| crystal | space group | case | functional | remark | result |
|---|---|---|---|---|---|
| Sc6In2CN | P4/mmm | - | DFT (LDA) | - | density of states within about 0.2 eV of the Fermi level 0.393 states/eV per atom |
| Pd4Ag2ZnGa | P4/mmm | - | DFT-r2SCAN | - | density of states within about 0.2 eV of the Fermi level 0.265 states/eV per atom; shear modulus (Hill average) 50.77 GPa; Young's modulus (Hill average) 136.5 GPa; elastic constant C11 206.3 GPa; elastic constant C12 103.7 GPa; elastic constant C13 129.1 GPa |
| SrCaAsN | Cmcm | on the lattice of SrCaAuN | DFT-PBEsol | - | density of states within about 0.2 eV of the Fermi level 0.416 states/eV per atom |
| CaLaSe2 | P4/mmm | -1.5% biaxial strain in the (001) plane | DFT-HSE06 | - | density of states within about 0.2 eV of the Fermi level 0.248 states/eV per atom; mean Fermi velocity 9.027 10⁵ m/s; energy relative to the unstrained cell 6.884 meV/atom; mean in-plane stress, positive in tension -2.814 GPa |
| CoCuAl | I4mm | +0.75% uniaxial strain along [100] | OFR2 | - | density of states within about 0.2 eV of the Fermi level 0.461 states/eV per atom; mean Fermi velocity 4.058 10⁵ m/s |
| CaMgSb | I4/mmm | - | r2SCAN+SOC | - | density of states within about 0.2 eV of the Fermi level 0.208 states/eV per atom |
| L12 VCo3 | - | +1.6% biaxial strain in the (001) plane | DFT-r2SCAN | - | density of states within about 0.2 eV of the Fermi level 0.696 states/eV per atom; mean Fermi velocity 2.973 10⁵ m/s; energy relative to the unstrained cell 7.225 meV/atom; mean in-plane stress, positive in tension 6.674 GPa |
| Mg3Cu3As4 | P-43m | - | DFT-PBEsol | - | density of states within about 0.2 eV of the Fermi level 0.431 states/eV per atom |
| Y4Sb3S | Pmm2 | on the lattice of Y4Sb3Se | BEEF-vdW | - | density of states within about 0.2 eV of the Fermi level 0.368 states/eV per atom |
| TaIrCoCu | F-43m | - | vdW-DF-cx | - | density of states within about 0.2 eV of the Fermi level 0.373 states/eV per atom; mean Fermi velocity 3.245 10⁵ m/s |
| Ir3Sn4 | C2/m | -3.6% uniaxial strain along [100] | r2SCAN-L | - | density of states within about 0.2 eV of the Fermi level 0.526 states/eV per atom |
| Mn2FeCo | Amm2 | +0.5% biaxial strain in the (001) plane | DFT-r2SCAN | - | density of states within about 0.2 eV of the Fermi level 1.270 states/eV per atom; energy relative to the unstrained cell 0.860 meV/atom; mean in-plane stress, positive in tension 2.813 GPa |
| RePt3 | P6_3/mmc | - | MS1 | doubtful | density of states within about 0.2 eV of the Fermi level 0.857 states/eV per atom |
| Cu2Pb3Se3Te2 | R-3m | - | DFT-PBEsol | - | density of states within about 0.2 eV of the Fermi level 0.636 states/eV per atom |
| Co2PdNi4 | I4mm | - | DFT-HSE06 | - | density of states within about 0.2 eV of the Fermi level 0.409 states/eV per atom; spin polarisation near the Fermi level -48.74 %; largest spin moment on one atom 2.179 μB |
| PtInPb | P4/nmm | - | DFT-PBEsol | - | density of states within about 0.2 eV of the Fermi level 0.356 states/eV per atom |
| Ti2Rh | I4/mmm | - | vdW-DF3-opt2 | - | density of states within about 0.2 eV of the Fermi level 0.489 states/eV per atom; mean Fermi velocity 4.011 10⁵ m/s |
| BaGeBi2 | Cmcm | - | DFT (LDA) | doubtful | density of states within about 0.2 eV of the Fermi level 0.366 states/eV per atom |
| NiAgCu6 | Pmm2 | +1% biaxial strain in the (010) plane | DFT-HSE06 | - | density of states within about 0.2 eV of the Fermi level 0.282 states/eV per atom; energy relative to the unstrained cell 2.071 meV/atom; mean in-plane stress, positive in tension 2.385 GPa |
| Pt2Ir3Al5 | P4/mmm | on the lattice of Pt2Ni3Al5 | DFT-PBEsol | - | density of states within about 0.2 eV of the Fermi level 0.395 states/eV per atom |
| Zr3SSe3Te2 | P3m1 | - | rev-vdW-DF2 | - | density of states within about 0.2 eV of the Fermi level 0.252 states/eV per atom |
| La3Pd2Ge4 | C2/m | - | MVS | - | density of states within about 0.2 eV of the Fermi level 0.458 states/eV per atom |
| CdSnSeTe | Amm2 | - | rVV10 | - | density of states within about 0.2 eV of the Fermi level 0.389 states/eV per atom; mean Fermi velocity 6.016 10⁵ m/s |
| Ti6CoZn | I4/mmm | - | DFT-PBEsol | - | density of states within about 0.2 eV of the Fermi level 1.054 states/eV per atom; spin polarisation near the Fermi level 5.33 %; largest spin moment on one atom 0.750 μB |